First-principles data

OH-terminated SiO2(101) (α-cristobalite, single silanols, 4.9 OH nm⁻²), etch step (*NH)SiF2(CH3) + HF(g) + NH3(g) → *NH2 + NH3(g) + SiF3(CH3)(g) (HF breaking the last Si-N back bond, with NH3 as the proton's relay), lateral cell size: 1.63 nm² | rev-vdW-DF2//r²SCAN+rVV10 (remark: not checked against measurements; a better way to the gas may need less) | E(both gaseous products desorbed) − E(both adsorbed) 0.71 eV
zinc-blende ZnS(110), with one H2S for each top Zn, a third of them split into SH and H, etch step *Zn + *SH + HCl(g) + H2O(g) → *Zn-Cl + H2O(g) + H2S(g) (HCl turning SH into H2S, with H2O as the proton's relay), 1.22 nm² cell | r²SCAN+rVV10 (remark: not checked against measurements; includes a rearrangement after desorption; the reference surface relaxed to a lower form) | E_des,total (both gaseous products) -0.01 eV
Ge(111) with a single hydrogen atom chemisorbed on each first-layer germanium atom, etch step (*Ge)GeF3 + HF(g) + H2O(g) → *GeH + GeF4(g) + H2O(g) (HF breaking the last Ge-Ge back bond, with H2O as the proton's relay; once the site has reacted with 2 HF), lateral cell size: 1.25 nm² | RPBE//r²SCAN+rVV10 (remark: not checked against measurements; a better way to the gas may need less; may include the relief of strain in an etched pit; other bonds change too; the product probably lies well above its usual form) | E(both gaseous products desorbed) − E(both adsorbed) -0.11 eV
hydroxylated tetragonal SrTiO3 (001), SrO termination, with bridging OH (shared by two Sr) at 3.3 per nm² and lattice OH at 3.3 per nm², etch step *Sr + *OH + HF(g) + HF(g) → *Sr-F + HF(g) + H2O(g) (HF turning OH into H2O, with a second HF as the proton's relay, with its F going to Sr), in-plane supercell area: 1.21 nm2 | rev-vdW-DF2//r²SCAN+rVV10 (remark: not checked against measurements; a better way to the gas may need less; other bonds change too; the surface is metastable, as it has a lower form) | E_des,total (both gaseous products) 2.66 eV